DFT results

r2SCAN gives In<sub>7</sub>AlAs<sub>8</sub> in Pmm2 ((001) in-plane biaxial strain of +4.5%) a longest As–neighbour distance in the first coordination sphere of 2.702 Å and a relative change in the (001) interplanar spacing of -4.983 %.
PET-OMat-S (machine-learned potential) predicts that SrTiNi<sub>2</sub>Zn in Amm2 ((001) in-plane biaxial strain of -1%) has an average volume per atom of 18.7 Å³/atom.